DFT-PBE run on Al5GaAs4Sb2 [P1], -1% biaxial strain in the (100) plane finished: lattice constant a = 7.236 Å, lattice constant b = 7.152 Å, lattice constant c = 7.152 Å, density = 4.092 g/cm³, mean distance to the nearest neighbour = 2.508 Å, shortest distance from As to its first shell of neighbours = 2.479 Å
DFT-PBE run on Ca₂LiMg [Fm3̄m] finished: lattice constant a = 7.952 Å, density = 1.472 g/cm³, mean distance to the nearest neighbour = 3.443 Å, shortest distance from Li to its first shell of neighbours = 3.443 Å, longest distance from Li to its first shell of neighbours = 3.443 Å
DFT-r2SCAN run on N₆Ti₅Zr [C2/m], ε_biax = +1% in the (001) plane finished: lattice constant a = 5.329 Å, lattice constant b = 9.233 Å, lattice constant c = 5.247 Å, density = 5.669 g/cm³, mean distance to the nearest neighbour = 2.114 Å, shortest distance from N to its first shell of neighbours = 2.085 Å
PBE+U run on Ca₃Fe₂O₆ [I4/mmm] finished: lattice constant a = 3.856 Å, lattice constant c = 18.98 Å
DFT-PBE run on FeCoB2 [Amm2] finished: lattice constant a = 3.002 Å, lattice constant b = 2.869 Å, lattice constant c = 7.310 Å, density = 7.194 g/cm³, mean distance to the nearest neighbour = 1.967 Å
PBE+D3(BJ) run on Bi₂S₆Sn [R3], ε_biax = -1% in the (0001) plane finished: lattice constant a = 6.369 Å, lattice constant c = 19.15 Å, density = 5.399 g/cm³, mean distance to the nearest neighbour = 2.613 Å, shortest distance from S to its first shell of neighbours = 2.528 Å, longest distance from S to its first shell of neighbours = 2.820 Å
rev-vdW-DF2 run on PbReSe4 [P3m1], at 0.5 GPa finished: lattice constant a = 3.705 Å, lattice constant c = 11.81 Å, density = 8.386 g/cm³, mean distance to the nearest neighbour = 2.690 Å, mean distance from the Pb site to its 6 nearest neighbours = 2.816 Å
DFT-PBEsol run on In2Ga3P2As3 [Imm2], at 2 GPa finished: lattice constant a = 4.005 Å, lattice constant b = 4.026 Å, lattice constant c = 28.60 Å, density = 5.226 g/cm³, mean distance to the nearest neighbour = 2.426 Å, shortest distance from Ga to its first shell of neighbours = 2.373 Å
PBE+D3(BJ) run on Hf₃S₅Se₃Zr [Pm], uniaxial [100] strain of +4.5% finished: lattice constant a = 6.600 Å, lattice constant b = 3.627 Å, lattice constant c = 11.66 Å, density = 6.093 g/cm³, mean distance to the nearest neighbour = 2.576 Å, shortest distance from Zr to its first shell of neighbours = 2.554 Å
DFT-PBEsol run on Ge₂TiZr [Pmmn] finished: lattice constant a = 3.785 Å, lattice constant b = 7.466 Å, lattice constant c = 4.862 Å, density = 6.873 g/cm³, mean distance to the nearest neighbour = 2.645 Å, shortest distance from Ge to its first shell of neighbours = 2.614 Å
DFT-PBE run on AgC₂FeO₆ [R3̄], uniaxial [0001] strain of -3% (remark: not the ground state) finished: lattice constant a = 4.872 Å, lattice constant c = 16.17 Å, density = 4.252 g/cm³, mean distance to the nearest neighbour = 1.489 Å, shortest distance from Fe to its first shell of neighbours = 2.048 Å, longest distance from Fe to its first shell of neighbours = 2.048 Å
DFT-r2SCAN run on Al₅Ni [C2/m], ε_biax = +3% in the (001) plane finished: lattice constant a = 4.844 Å, lattice constant b = 8.540 Å, lattice constant c = 4.636 Å, density = 3.579 g/cm³, mean distance to the nearest neighbour = 2.692 Å, shortest distance from Ni to its first shell of neighbours = 2.680 Å
DFT-PBEsol run on Ba₃O₉Ti₂Zr [P4/mmm] finished: lattice constant a = 4.060 Å, lattice constant c = 12.08 Å, density = 6.197 g/cm³, mean distance to the nearest neighbour = 2.158 Å, shortest distance from Ti to its first shell of neighbours = 1.937 Å, longest distance from Ti to its first shell of neighbours = 2.030 Å
DFT-PBE run on AgAlRuTa [F4̄3m] finished: lattice constant a = 6.351 Å, density = 10.81 g/cm³, mean distance to the nearest neighbour = 2.750 Å
DFT-PBEsol run on C₂TaW [R3̄m], uniaxial [11̄00] strain of +1.6% finished: lattice constant a = 3.145 Å, lattice constant c = 15.11 Å, density = 15.12 g/cm³, mean distance to the nearest neighbour = 2.193 Å, shortest distance from W to its first shell of neighbours = 2.187 Å, longest distance from W to its first shell of neighbours = 2.200 Å
DFT-PBE run on 4H-CSi, ε_biax = +3% in the (0001) plane finished: lattice constant a = 3.187 Å, lattice constant c = 10.07 Å, density = 3.006 g/cm³, mean distance to the nearest neighbour = 1.907 Å, shortest distance from C to its first shell of neighbours = 1.903 Å, longest distance from C to its first shell of neighbours = 1.941 Å [experiment: unstrained CSi (4-layer polytype, P63mc): density 3.18 g/cm³ (ceramic, sintered, mixed 4H/6H, powder with 0.38 wt% O); unstrained CSi (4H, P63mc): a = 3.08 Å (may contain about 1 at% Al, X-ray diffraction)]
DFT-PBE run on Ir₂O₈RuTi [Pmmm], ε_biax = +1% in the (001) plane finished: lattice constant a = 3.149 Å, lattice constant b = 6.512 Å, lattice constant c = 6.416 Å, density = 8.347 g/cm³, mean distance to the nearest neighbour = 1.985 Å, shortest distance from Ru to its first shell of neighbours = 1.983 Å
DFT-r2SCAN run on Li₂MgO₄Zr [I4̄m2], uniaxial [001] strain of +0.8% finished: lattice constant a = 4.203 Å, lattice constant c = 9.026 Å, density = 4.028 g/cm³, mean distance to the nearest neighbour = 2.095 Å, shortest distance from Li to its first shell of neighbours = 2.106 Å, longest distance from Li to its first shell of neighbours = 2.388 Å
DFT-PBEsol run on Ti4MoN5 [R-3m], +3% uniaxial strain along [0001] finished: lattice constant a = 2.943 Å, lattice constant c = 38.06 Å, density = 6.238 g/cm³, mean distance to the nearest neighbour = 2.109 Å, shortest distance from N to its first shell of neighbours = 2.087 Å, longest distance from N to its first shell of neighbours = 2.180 Å
DFT (LDA) run on AuCdSb [P4/nmm], under an applied pressure of 3 GPa finished: lattice constant a = 4.985 Å, lattice constant c = 5.536 Å, density = 10.40 g/cm³, mean distance to the nearest neighbour = 2.769 Å, shortest distance from Sb to its first shell of neighbours = 2.770 Å, longest distance from Sb to its first shell of neighbours = 2.941 Å
DFT-PBEsol run on SiGe7 [P-43m] finished: lattice constant a = 5.652 Å, density = 4.935 g/cm³, mean distance to the nearest neighbour = 2.433 Å, shortest distance from Si to its first shell of neighbours = 2.419 Å, longest distance from Si to its first shell of neighbours = 2.419 Å
DFT-PBEsol run on klockmannite CuSe finished: lattice constant a = 3.961 Å, lattice constant c = 17.18 Å, density = 6.085 g/cm³, mean distance to the nearest neighbour = 2.348 Å, shortest distance from Cu to its first shell of neighbours = 2.287 Å, longest distance from Cu to its first shell of neighbours = 2.435 Å [experiment: a = 3.94, c = 17.26 Å (hexagonal), density 5.99 g/cm³ (klockmannite (α))]
DFT-PBEsol run on Ag₃Ni₃Sn₂ [Pmm2] finished: lattice constant a = 4.433 Å, lattice constant b = 5.670 Å, lattice constant c = 4.850 Å, density = 10.04 g/cm³, mean distance to the nearest neighbour = 2.706 Å
DFT-r2SCAN run on AlGa₂InO₆ [Cm], uniaxial [100] strain of +1.2% finished: lattice constant a = 11.57 Å, lattice constant b = 3.051 Å, lattice constant c = 6.337 Å, density = 5.831 g/cm³, mean distance to the nearest neighbour = 1.886 Å, shortest distance from In to its first shell of neighbours = 2.015 Å